rhombohedral CrVO3 in R-3, rhombohedral / r²SCAN+U / strain at the best match to SrTiO3(111) that keeps its symmetry: 4 %